Simulation summary

cubic CoAl(110)/hexagonal CaAgAs(10$\bar{1}$0)
functional: r2SCAN+rVV10
remark: this method failed a lab check: work of separation
ideal work of separation: 2.18 J/m²

P21/m ZrSe3(001) on R3m KBrO3(11-20)
functional: r2SCAN+rVV10 with HSE06 band edges
valence-band offset (ZrSe$_{3}$ minus KBrO$_{3}$): 1.45 eV
conduction-band offset (ZrSe$_{3}$ minus KBrO$_{3}$): -2.39 eV

NbAu2 on 4H-SiC(000-1)
functional: r2SCAN with HSE06 band edges
remark: this method failed its lab check
Φ$_{Bn}$: 1.44 eV
Φ$_{Bp}$: 1.70 eV

tetragonal CuAlTe$_{2}$(110) grown on tetragonal CuInSe$_{2}$(110)
functional: r2SCAN+rVV10 with HSE06 band edges
remark: this method missed its lab check
conduction-band offset (CuAlTe$_{2}$ minus CuInSe$_{2}$): 1.62 eV

Fm-3m La(111) on Pmn21 Cu2CdGeS4(010)
functional: r2SCAN+rVV10 with HSE06 band edges
remark: this method failed a lab check: a barrier's change between two metals on one substrate
Φ$_{Bn}$: 0.42 eV
Φ$_{Bp}$: 1.27 eV

Be_Ga or Be_In at the In$_{0.5}$Ga$_{0.5}$As/InP(001) interface, areal density 0.72 × 10¹⁴ cm⁻²
functional: r2SCAN
E$_{seg}$ (relative to bulk InP): -0.17 eV
E$_{seg}$ (relative to bulk In$_{0.5}$Ga$_{0.5}$As): 0.00 eV

Si→Sn substitution at the PtSi(001)/Si(001) junction interface, areal density 0.84 × 10¹⁴ cm⁻²
functional: r2SCAN
remark: the Fermi level reaches a band edge; an idealized interface; this method failed its lab check
n-type SBH modulation by the interfacial dopant, relative to the undoped contact: -0.01 eV

tetragonal TiAl(001)/cubic Y$_{2}$O$_{3}$(110)
functional: r2SCAN+rVV10
shortest nearest-neighbour distance across the interface: 1.88 Å
interface dipole potential: 3.19 eV

cubic NiSi$_{2}$(110) on cubic GaSb(110)
functional: r2SCAN+rVV10 with HSE06 band edges
remark: this method failed a lab check: a barrier's change between two metals on one substrate
Φ$_{Bn}$: 0.45 eV
Φ$_{Bp}$: 0.16 eV

2D heterostructure MoSi$_{2}$N$_{4}$/GaS
functional: HSE06 with r2SCAN's spin-orbit shift
theoretical band gap E$_{g}$ of GaS: 3.297 eV
theoretical band gap E$_{g}$ of MoSi$_{2}$N$_{4}$: 2.396 eV

ZnTe(001) with a Zr overlayer
functional: r2SCAN with HSE06 band edges
remark: this method failed a lab check: a barrier's change between two contacts on one III–V crystal; this method failed a lab check: a barrier's change between two nitrides or other such compounds on Si or Ge
Φ$_{Bn}$: 1.07 eV
Φ$_{Bp}$: 0.89 eV

rhombohedral LiPb(10$\bar{1}$1) on tetragonal Ba$_{2}$ZrS$_{4}$(001)
functional: r2SCAN+rVV10 with HSE06 band edges
remark: this method failed a lab check: a barrier's change between two metals on one substrate
Φ$_{Bn}$: -0.74 eV
Φ$_{Bp}$: 2.10 eV

2D heterostructure PdS$_{2}$/ZrSe$_{2}$
functional: HSE06 with r2SCAN's spin-orbit shift
theoretical band gap E$_{g}$ of ZrSe$_{2}$: 1.075 eV
theoretical band gap E$_{g}$ of PdS$_{2}$: 2.214 eV

film of crystalline HfNbC$_{2}$ on amorphous HfO$_{2}$, with 7 interfacial O atoms per nm²
functional: r2SCAN
remark: a learned potential made the glass; this method failed its lab check
gate electrode EWF: 3.927 eV

InGaP$_{2}$(110) with a TiNi$_{2}$Ga overlayer
functional: r2SCAN
specific interfacial energy: 0.80 J/m²

hexagonal MoC(10$\bar{1}$0)/cubic ZrRh$_{3}$(100)
functional: r2SCAN+rVV10
ideal work of separation: 5.97 J/m²
shortest nearest-neighbour distance across the interface: 2.07 Å
Φ(MoC) − Φ(ZrRh$_{3}$): 0.87 eV

Ga$_{2}$AsSb/amorphous AlLaO$_{3}$ interface
functional: dielectric-dependent PBE0
remark: a learned potential made the glass; this method failed its lab check
theoretical insulator bandgap E$_{g}$: 6.144 eV

cubic NdZn(100)/cubic MgAl$_{2}$O$_{4}$(100)
functional: r2SCAN+rVV10
shortest nearest-neighbour distance across the interface: 2.29 Å

Si(001) with a NiAs$_{2}$ overlayer
functional: r2SCAN with HSE06 band edges
remark: this method failed its lab check
Φ$_{Bn}$: 0.56 eV
Φ$_{Bp}$: 0.56 eV

Cmcm YSi(010) on P-3m1 MgCl2(0001)
functional: r2SCAN+rVV10 with HSE06 band edges
remark: this method failed a lab check: a barrier's change between two metals on one substrate
Φ$_{Bn}$: -0.03 eV
Φ$_{Bp}$: 7.03 eV

Sn(100) on ScB2(10−11) (aluminium diboride structure)
functional: r2SCAN+rVV10
ideal work of separation: 1.90 J/m²
work of adhesion (capped at twice the metal surface energy): 1.19 J/m²
Young's contact angle: 0 °
separation between the metal and substrate slabs: 2.41 Å

triclinic HfZrO$_{4}$(001) [baddeleyite (001)]/orthorhombic TlF(100)
functional: r2SCAN+rVV10
ideal work of separation: 0.51 J/m²
shortest nearest-neighbour distance across the interface: 2.94 Å
interface dipole potential: 1.03 eV

junction between Si and Si$_{1-x}$Ge$_{x}$ (x = 0.90625), coherently strained to (001)-oriented Si
functional: HSE06 + spin-orbit coupling
conduction-band offset (Si$_{0.09375}$Ge$_{0.90625}$ minus Si): 0.343 eV
valence-band offset (Si minus Si$_{0.09375}$Ge$_{0.90625}$): -0.953 eV
theoretical band gap E$_{g}$ of Si: 1.123 eV
theoretical band gap E$_{g}$ of Si$_{0.09375}$Ge$_{0.90625}$: 0.513 eV

Al$_{3}$Sc(111) deposited on HfGeO$_{4}$(001)
functional: r2SCAN+rVV10
remark: this method failed its lab check
ideal work of separation: 1.49 J/m²
work of adhesion (capped at twice the metal surface energy): 1.49 J/m²
Young's contact angle: 90 °

monolayer ZrNCl on Ir(100)
functional: r2SCAN+rVV10 with HSE06 band edges
remark: this method failed a lab check: a barrier's change between two contacts, against spectra
Φ$_{Bn}$: 0.453 eV
Φ$_{Bp}$: 2.428 eV

hexagonal BeO(10$\bar{1}$0)/tetragonal TiAl(001)
functional: r2SCAN+rVV10
remark: an idealized interface; this method failed its lab check
high-frequency (clamped-ion) inverse interface capacitance: -0.6 m²/F
clamped-ion EOT penalty: -0.2 Å

Ir(111) deposited on anatase-type TiO$_{2}$(101)
functional: r2SCAN+rVV10
separation between the metal and substrate slabs: 2.03 Å

tetragonal LaCuOSe(100)/cubic ZnTe(110)
functional: r2SCAN+rVV10
ideal work of separation: 0.45 J/m²
shortest nearest-neighbour distance across the interface: 2.53 Å
interface dipole potential: -0.77 eV

cubic AlAs(110)/orthorhombic SiSe$_{2}$(010)
functional: r2SCAN+rVV10
ideal work of separation: 0.15 J/m²
shortest nearest-neighbour distance across the interface: 3.53 Å
interface dipole potential: 0.14 eV

Pd(111) deposited on C-terminated MoC(0001)
functional: r2SCAN+rVV10
ideal work of separation: 4.93 J/m²
work of adhesion (capped at twice the metal surface energy): 3.78 J/m²
Young's contact angle: 0 °
separation between the metal and substrate slabs: 1.52 Å

tetragonal BaTe$_{2}$(101)/monoclinic GdTaO$_{4}$(001)
functional: r2SCAN+rVV10
ideal work of separation: 0.90 J/m²
shortest nearest-neighbour distance across the interface: 2.63 Å
interface dipole potential: -0.25 eV

Al on 4H-SiC(000-1)
functional: r2SCAN
specific interfacial energy: 1.51 J/m²